* BaLaNiRuO6 (I-4), (100) surface, 8.3 Å film: DFT (r2SCAN) surface energy 1.21 J/m^2
* Hg₄SSeTe₂ (I-42m), neutral mercury on the sulfur site (Hg_S), relative to the pure elements, supercell of 32 atoms: PET-OMAD-S (machine-learned potential) ΔE_f 1.24 eV
* MnFeCoNi (P3m1), (11-20) surface, 4.9 Å film: hybrid DFT (HSE06) magnetization M 2.41 μB/atom
* Sc9Hf6AsN11 (Cm): BEEF-vdW D(E) averaged from about 0.4 eV below to about 0.4 eV above E_F 0.346 states/eV per atom